compound, space group, case, theory, result
W₅AlTa₄, P4/mmm, ε_biax = +1.2% in the (100) plane, r²SCAN, volume 16.7 Å^3/atom
B20 PtAl, P213, +1.5% uniaxial strain along [110], MEAM (force field), E(ε) − E(0) 1.618 meV per atom; tension-positive uniaxial stress 2.215 GPa